Compound	Symmetry	Case	Theory	Calculated VBM–CBM gap [eV]	expt.
hexagonal-diamond Ge	-	-1.6% (10-10) biaxial strain	GFN1-xTB (tight binding)	0.00	-
tetragonal BaHfO6Sc2	No. 123	-	HSEsol	2.65	-
monoclinic Ag2CuIS3Te	No. 8	-	PBE0	2.15	-
paraelectric LiNbO3	-	biaxially strained by +1.5% in the (11-20) plane, cell otherwise fixed	PBE0@PBE	5.00	unstrained LiNbO3 (R3c): band gap 4.0 eV (approximate value)